Computed values

La6SbAs2Se3 (C2/m) by r2SCAN+rVV10 => centroid of the occupied Sb 5p PDOS (E_F = 0) -2.37 eV, arsenic 4s occupation number per atom 1.5, centroid of the occupied As 4s PDOS (E_F = 0) -10.59 eV, arsenic 4p occupation number per atom 3.8, centroid of the occupied As 4p PDOS (E_F = 0) -2.62 eV, selenium 4p occupation number per atom 4.5
ThCo2As2 (P4/nmm) by r2SCAN meta-GGA => centroid of the occupied As 4s PDOS (E_F = 0) -11.93 eV, arsenic 4p occupation number per atom 3.5, centroid of the occupied As 4p PDOS (E_F = 0) -4.36 eV
Na4Ce3MnSe8 (R-3m) by r2SCAN+rVV10 => centroid of the occupied Se 4p PDOS (E_F = 0) -2.33 eV
Mg2In3Bi2 (C2/m) by r2SCAN+rVV10 => centroid of the occupied Bi 6p PDOS (E_F = 0) -2.79 eV
CsRb2ThI8 (P2/m) by r2SCAN+rVV10 => centroid of the occupied Th 5f PDOS (E_F = 0) -2.20 eV, iodine 5p occupation number per atom 5.4, centroid of the occupied I 5p PDOS (E_F = 0) -2.51 eV
EuCu2Sb2 (P4/nmm) by r2SCAN meta-GGA => centroid of the occupied Sb 5s PDOS (E_F = 0) -9.78 eV, antimony 5p occupation number per atom 3.8, centroid of the occupied Sb 5p PDOS (E_F = 0) -3.47 eV
Y4SbAs2Te (P2/m) by r2SCAN+rVV10 => centroid of the occupied As 4s PDOS (E_F = 0) -11.25 eV, arsenic 4p occupation number per atom 4.0, centroid of the occupied As 4p PDOS (E_F = 0) -3.17 eV, tellurium 5s occupation number per atom 1.6, centroid of the occupied Te 5s PDOS (E_F = 0) -12.49 eV, tellurium 5p occupation number per atom 4.5
La2MgBi5 (Cmmm) by r2SCAN+rVV10 => centroid of the occupied Bi 6p PDOS (E_F = 0) -2.61 eV
La4SnAsS2 (P2/m) by r2SCAN+rVV10 => centroid of the occupied S 3p PDOS (E_F = 0) -4.27 eV
Sc3TiC2Se2 (P3m1) by r2SCAN meta-GGA => centroid of the occupied Se 4p PDOS (E_F = 0) -4.06 eV
Ag2InS3 (Fdd2) by r2SCAN meta-GGA => centroid of the occupied S 3p PDOS (E_F = 0) -2.84 eV
HfVTe4 (P2/m) by r2SCAN+rVV10 => centroid of the occupied Te 5p PDOS (E_F = 0) -2.59 eV
BaSn3As3 (R-3) by r2SCAN+rVV10 => centroid of the occupied As 4s PDOS (E_F = 0) -10.28 eV, arsenic 4p occupation number per atom 3.9, centroid of the occupied As 4p PDOS (E_F = 0) -2.32 eV
In5Ga2Bi2 (Cmce) by r2SCAN+rVV10 => centroid of the occupied Ga 4p PDOS (E_F = 0) -3.77 eV, bismuth 6s occupation number per atom 1.8, centroid of the occupied Bi 6s PDOS (E_F = 0) -10.77 eV, bismuth 6p occupation number per atom 3.1, centroid of the occupied Bi 6p PDOS (E_F = 0) -2.73 eV
HfZrInC (P-3m1) by r2SCAN meta-GGA => centroid of the occupied In 5p PDOS (E_F = 0) -2.35 eV, carbon 2p occupation number per atom 3.3, centroid of the occupied C 2p PDOS (E_F = 0) -3.40 eV
BiScSe2 (R-3m) by r2SCAN+rVV10 => centroid of the occupied Se 4p PDOS (E_F = 0) -2.95 eV
La6AsP2Te3 (C2/m) by r2SCAN+rVV10 => centroid of the occupied Te 5p PDOS (E_F = 0) -3.52 eV
La6BiAs3Te2 (C2/m) by r2SCAN+rVV10 => centroid of the occupied Te 5s PDOS (E_F = 0) -11.89 eV, tellurium 5p occupation number per atom 4.4, centroid of the occupied Te 5p PDOS (E_F = 0) -3.61 eV
Sc4Ta2Sn3C3 (C2/c) by r2SCAN meta-GGA => centroid of the occupied Sn 5p PDOS (E_F = 0) -3.06 eV, carbon 2p occupation number per atom 3.4, centroid of the occupied C 2p PDOS (E_F = 0) -3.40 eV
La4SbP2Se (P2/m) by r2SCAN+rVV10 => centroid of the occupied Sb 5p PDOS (E_F = 0) -2.06 eV, phosphorus 3p occupation number per atom 3.8, centroid of the occupied P 3p PDOS (E_F = 0) -2.50 eV, selenium 4p occupation number per atom 4.6, centroid of the occupied Se 4p PDOS (E_F = 0) -3.84 eV
CrTeS4 (P2/m) by r2SCAN+rVV10 => centroid of the occupied S 3p PDOS (E_F = 0) -3.25 eV
UOs4P12 (Im-3) by r2SCAN meta-GGA => centroid of the occupied P 3p PDOS (E_F = 0) -4.35 eV
KSn2I6 (C2/m) by r2SCAN+rVV10 => centroid of the occupied I 5p PDOS (E_F = 0) -2.15 eV
NaCl-type PuAs by r2SCAN+rVV10 => centroid of the occupied As 4p PDOS (E_F = 0) -2.29 eV
Y6GeTe2Se3 (C2/m) by r2SCAN+rVV10 => centroid of the occupied Te 5s PDOS (E_F = 0) -12.76 eV, tellurium 5p occupation number per atom 4.5, centroid of the occupied Te 5p PDOS (E_F = 0) -4.34 eV, selenium 4p occupation number per atom 4.6, centroid of the occupied Se 4p PDOS (E_F = 0) -5.08 eV
Cs3In2Bi3 (Cmcm) by r2SCAN+rVV10 => centroid of the occupied Bi 6s PDOS (E_F = 0) -10.66 eV, bismuth 6p occupation number per atom 3.8, centroid of the occupied Bi 6p PDOS (E_F = 0) -1.90 eV
SrCa2LaTe4 (P2/m) by r2SCAN+rVV10 => centroid of the occupied Te 5p PDOS (E_F = 0) -3.78 eV
Zr2CSb (P63/mmc) by r2SCAN meta-GGA => centroid of the occupied Sb 5p PDOS (E_F = 0) -3.31 eV
La2GeTe (Pmmn) by r2SCAN+rVV10 => centroid of the occupied Ge 4p PDOS (E_F = 0) -0.77 eV, tellurium 5s occupation number per atom 1.6, centroid of the occupied Te 5s PDOS (E_F = 0) -11.29 eV, tellurium 5p occupation number per atom 4.5, centroid of the occupied Te 5p PDOS (E_F = 0) -3.03 eV
LiAg2NpS4 (P2/m) by r2SCAN meta-GGA => centroid of the occupied S 3p PDOS (E_F = 0) -3.05 eV
Cu2NiAlS4 (C2) by r2SCAN meta-GGA => centroid of the occupied S 3p PDOS (E_F = 0) -3.86 eV
YFe2SiC (Cmcm) by r2SCAN meta-GGA => centroid of the occupied C 2p PDOS (E_F = 0) -3.55 eV